When an O atom (neighbours Ga at 1.87 Å (which has 5 O), In at 2.03 Å (5 O), In at 2.03 Å (6 O)) in amorphous In-Ga-Zn-O (In:Ga:Zn = 3:1:1) (defect-free, quenched sample 7, 1 eV broadening, energy scale calibrated to ZnO's measured peak) is calculated with r2SCAN with a full core hole (remark: such values missed their lab check; a learned potential made the glass), the energy of the 5th of 5 peaks in the oxygen K-edge X-ray absorption spectrum is 546.7 eV. We ran r2SCAN with half a core hole on an O atom (neighbours Zn at 1.93 Å (which has 5 O), In at 2.13 Å (5 O), In at 2.23 Å (6 O), In at 2.61 Å (6 O)) in amorphous In-Ga-Zn-O (In:Ga:Zn = 2:2:1) (defect-free, quenched sample 8, 1 eV broadening, energy scale calibrated to ZnO's measured peak) (remark: such values missed their lab check; a learned potential made the glass) and found that its energy of the 5th of 6 peaks in the oxygen K-edge X-ray absorption spectrum is 543.1 eV and its energy of the 6th of 6 peaks in the oxygen K-edge X-ray absorption spectrum is 546.1 eV.